Calculated properties

formula  space group  case  functional  remark  result
Zn2MoO4(TeO3)  No. 4  -  r²SCAN  -  per-axis rms displacement of Zn atoms from equilibrium at 0 K 0.045 Å; per-axis rms displacement of Mo atoms from equilibrium at 0 K 0.038 Å; per-axis rms displacement of Te atoms from equilibrium at 0 K 0.036 Å; per-axis rms displacement of O atoms from equilibrium at 0 K 0.065 Å
BaHgNpBr6  No. 149  -  r2SCAN+rVV10  -  abs(C_Q) for Hg 6.94 MHz; highest nuclear quadrupole resonance frequency of mercury 3.47 MHz
Na4Ce3PuS8  No. 166  -  r²SCAN  -  average Bader charge of Na 0.87 e; average Bader charge of Ce 1.87 e; average Bader charge of Pu 1.84 e; average Bader charge of S -1.37 e
SrIrZn2  No. 160  -  r²SCAN  -  abs(C_Q) for Ir 365 MHz; highest nuclear quadrupole resonance frequency of iridium 182 MHz
pyrochlore yttrium dititanate  -  r2SCAN-optimized structure  G0W0@r2SCAN, plus r2SCAN's shift by spin-orbit coupling  -  calculated lowest direct bandgap 4.61 eV
cadmium monoxide (CdO)  No. 225  lithium at the cadmium position (Li(Cd))  r2SCAN with HSE06 band edges  further charges may be stable  (+/-) defect level above the top of the valence band 0.11 eV
Na3OsO5  No. 152  -  r2SCAN shifted to the HSE06 gap  -  index of refraction at 589 nm 1.97
ZnBeTe2  No. 8  -  r2SCAN+rVV10  -  √⟨u_b²⟩ of Zn at 298 K 0.114 Å; root-mean-square displacement of zinc along the c axis at 298 K 0.109 Å; rms displacement of Be along the a axis at 298 K 0.105 Å; √⟨u_b²⟩ of Be at 298 K 0.110 Å; root-mean-square displacement of beryllium along the c axis at 298 K 0.109 Å